First-principles data

layered hexagonal (held flat) Al0.75Sc0.25N with Y on 16.7% of the cation sites, clamped to the wurtzite phase's (0001) plane at +1% biaxial strain, one quasi-random Al28Sc12Y8N48 cell
functional: r2SCAN+rVV10
remark: not checked against measurements
energy relative to the wurtzite film: 185.1 meV per formula unit